* monoclinic Ga2AlP2Sb [Cm, No. 8], (010) surface plane, 8.0 Å slab: PBEsol IP 5.17 eV
* AcBr2I [Cmcm], (010) surface, 12.2 Å film: HISS IP 7.58 eV
* monoclinic Sr2ScSbO6, (010) surface plane, 8.5 Å slab: HSE12s IP 7.19 eV
* Ni2P2O7 [C2/m], (110) surface, 5.0 Å film: HSE06 (remark: not the ground state) IP 8.23 eV
* GaCl [C2/m], sheet, 1 layer: r²SCAN+D4 IP 4.88 eV
* orthorhombic InGaS2Se [Cmc21, No. 36], free-standing 2D crystal, 2-layer slab: HSEsol IP 7.07 eV
* Cd5S3Se2 [Immm], (100) surface, 3.9 Å film: HSE06 (remark: doubtful: this k-mesh is coarse for a metal) IP 6.09 eV
* trigonal BaRhBiO6 [P312, No. 149], (11-20) surface plane, 10.8 Å slab: PBEsol IP 5.96 eV
* tetragonal Sr2MnO3Cl [P4/nmm, No. 129], (100) surface plane, 9.6 Å slab: HSE06 IP 4.30 eV
* Rb2K2BeAs2, slab model of the (11-20) surface, ca. 8 Å thick, in the ordered crystal's own setting: HISS IP 3.07 eV
* orthorhombic AuGaSe2 [Pna21, No. 33], (010) surface plane, 4.3 Å slab: v2-sregTM IP 5.92 eV
* orthorhombic RbSb [P212121, No. 19], (100) surface plane, 10.8 Å slab: r²SCAN+rVV10 IP 3.15 eV
* rhombohedral BiScTe3 [R3m, No. 160], free-standing 2D crystal, 2-layer slab: rev-vdW-DF2 (remark: doubtful) IP 5.42 eV
* tetragonal ordered In0.5Al0.5Bi [I-42d, No. 122], (110) surface plane, 4.6 Å slab: r²SCAN IP 4.71 eV
* PtTe, slab model of the (101) surface, ~14 Å thick, outermost Te replaced by S: SOGGA IP 5.23 eV
* monoclinic In2Po5 [C2/m, No. 12], free-standing 2D crystal, 2-layer slab: rVV10 IP 4.77 eV